DFT results

crystal  case  method  remark  reactive adsorption energy from the gas (negative if exothermic) [eV]
Ta(NMe2)5 adsorbed on Si(100)-(2×1), with one F on each dimer atom  coverage 0.85 per nm², reacted: split into TaC8H24N4F (with F from the surface, unbound) and C2H6N (on Si), 1 Ta-N bond opened  r²SCAN+rVV10  not checked against measurements; other products may be lower  -1.61
Si(nPr)Cl3 adsorbed on dried amorphous SiO2, with strained, exposed Si and 1.4 free OH per nm²  coverage 0.69 per nm², reacted: split into SiC3H7Cl2 (on O) and Cl (on Si), 1 Si-Cl bond opened  r²SCAN+rVV10  this method missed its lab check; one small patch, and a learned potential made the glass; the surface is metastable, as it has a lower form; other products may be lower  -3.34